Calculated properties

CsSnClI2 [Pmmm] (-1% uniaxial strain along [010]) was studied in hybrid DFT (HSE06), where its calculated band gap equals 2.3 eV.

Cs₂S₃ [Cmc2₁] was studied in HSE06@PBE, where its calculated band gap equals 2.4 eV.

Within SCAN, Mo4CP2 [P-62m] (on the lattice of V4CP2) is found to have a calculated band gap of 0.0 eV.

Within DFT-PBE, W₆Cr₇ [R3̄m] is found to have an energy of formation of 0.1 eV/atom.